{"compound": "NaAgZnSnS4", "space_group": "I-4", "method": "WC", "remark": "doubtful: it includes the strain energy of another functional's geometry", "ΔH_mix relative to Ag2ZnSnS4 (I-42m) and Na2ZnSnS4 (I-42m) [meV/atom]": 1.346}